HSE06 predicts that SrZn$_{2}$O$_{3}$ (Immm, #71) has an enthalpy of formation of -1.93 eV/atom. r2SCAN gives InGaPSb (Pmm2, #25) (in the InGaAsSb lattice) a lowest optical phonon frequency at Γ (imaginary shown as negative) of 38.96 cm^-1. r2SCAN predicts that CdZnSeTe (P3m1, #156) has a calculated minimum vertical band gap of 0.539 eV. HSE06 gives Zr$_{2}$Pt$_{2}$GaSb (I$\bar{4}$2d, #122) (under an applied pressure of 4 GPa) an a-axis lattice constant of 6.221 angstrom, a c-axis length of 12.42 angstrom, a density of 10.56 g/cm³, an average nearest-neighbor distance ⟨d$_{NN}$⟩ of 2.658 angstrom, a d$_{min}$(Ga–first shell) of 2.679 angstrom and a longest Ga bond length in the first coordination shell of 2.679 angstrom.